Calculated properties

Compound  Symmetry  System  Theory  Remark  Result
Al₂In₄N₅As  Cm  -  PBEsol  doubtful: the gap is so narrow that the bands may be crossed or inverted  calculated electronic band gap 0.06 eV
LaIr2Zn2B  P4/mmm  Ba substituting for La, 1 in 4  r²SCAN+D3(BJ)  -  DOS within ~0.4 eV of E_F 0.293 states/eV per atom